Simulation summary

When cadmium at the vanadium position (Cd_V) in A15 V3Pd (1/24 substitution) is calculated with GGA-PBEsol, the electronic DOS in a window of about ±0.4 eV centered on the Fermi energy is 1.215 states/eV per atom.

We ran r2SCAN+D3(BJ)-ATM on CdHg4SeS3Te (C222) and found that its computed bandgap is 0.0 eV.

When thallium at the gallium position (Tl_Ga) in Mg6ZnGa (I4/mmm) (1/5 substitution) is calculated with r2SCAN meta-GGA (remark: doubtful: the k-mesh, or the interpolation on it, may be too coarse), the cell parameter a is 4.593 angstrom, the unit cell dimension c is 15.69 angstrom and the avg. dopant–NN distance (12 neighbors) is 3.067 angstrom.

When the (110) surface of CsBr2 (I4/mmm) (d_slab = 13.8 Å) is calculated with HSE06 hybrid DFT, the electron affinity (EA) is 3.1 eV.

We ran rMS-RPBEl on cadmium at the titanium position (Cd_Ti) in hexagonal TiB2 (1/8 substitution) and found that its substitutional energy is 6.6 eV.

When a neutral N interstitial in CaF2 (Pnma) (48-atom cell, Ca-rich) is calculated with r2SCAN+D3(BJ)-ATM (remark: doubtful: it includes the strain energy of another functional's geometry), the E_f is 6.4 eV.

Experiment gives bulk SrBi2O6 (P-31m) an optical gap of 2.0 eV (diffuse reflectance). When the (10-11) surface of SrBi2O6 (P63/mcm) (d_slab = 8.8 Å) is calculated with HISS, the computed bandgap is 3.2 eV.

When aluminum at the tin position (Al_Sn) in Hf2SnSSe5 (P3m1) (1/4 substitution) is calculated with SOGGA (remark: doubtful: it includes the strain energy of another functional's geometry), the substitutional energy is -0.5 eV.